Computed values

Compound; Space group; Case; Theory; Remark; Result
Li2TaOsO6; R3; -2.4% biaxial strain in the (0001) plane; DFT (LDA); -; "average DOS within approximately ±0.2 eV of the Fermi level 0.523 states/eV per atom; DOS spin polarization near EF 28.99 %; maximum atom-resolved spin moment 1.013 Bohr magnetons"
GaInP2; #12; -; DFT-PBEsol; doubtful: it includes the strain energy of another functional's geometry; formation enthalpy -0.02 eV per atom